crystal	space group	theory	result
V2EuAs2	I4/mmm	PBE	crystal density 7.09 g/cc; energy relative to the most stable decomposition products 50 meV/atom; cohesive energy 4.46 eV/atom; D(EF) 0.87 per eV per atom
Cu5Ca4O10	C2/m	r2SCAN	crystal density 4.54 g/cc; energy relative to the most stable decomposition products 16 meV/atom; cohesive energy 4.76 eV/atom; D(EF) 0.07 per eV per atom
Os9Ta3Lu4	Pm-3m	r2SCAN	crystal density 18.24 g/cc; cohesive energy 7.38 eV/atom; D(EF) 0.31 per eV per atom
ZrCeAs4	P2_1/m	r2SCAN	crystal density 7.00 g/cc; energy relative to the most stable decomposition products 35 meV/atom; cohesive energy 4.55 eV/atom; D(EF) 0.20 per eV per atom
IrNiCa2O6	P2_1/c	r2SCAN+U	crystal density 6.25 g/cc; energy relative to the most stable decomposition products -26 meV/atom
TaTlSe3	P6_3mc	HSE06	crystal density 7.30 g/cc; energy relative to the most stable decomposition products 52 meV/atom
TcMg2H7	I4/mmm	r2SCAN	crystal density 3.42 g/cc; energy relative to the most stable decomposition products 347 meV/atom; cohesive energy 2.54 eV/atom; D(EF) 0.17 per eV per atom
Zr2HfO6	I4_1/amd	r2SCAN	crystal density 5.92 g/cc; energy relative to the most stable decomposition products 43 meV/atom; cohesive energy 7.58 eV/atom
ZnLi2SiS4	Pc	r2SCAN	crystal density 2.52 g/cc; energy relative to the most stable decomposition products -26 meV/atom; cohesive energy 3.82 eV/atom
Li2PbO2	P21/m	r2SCAN	crystal density 6.11 g/cc; energy relative to the most stable decomposition products 33 meV/atom; cohesive energy 3.99 eV/atom
Ba2P2S6	P21/c	r2SCAN+rVV10	crystal density 3.44 g/cc; energy relative to the most stable decomposition products -64 meV/atom; cohesive energy 4.40 eV/atom
Ti3Sb	I4/mcm	PBE	crystal density 6.00 g/cc; energy relative to the most stable decomposition products 54 meV/atom; cohesive energy 4.96 eV/atom; D(EF) 1.17 per eV per atom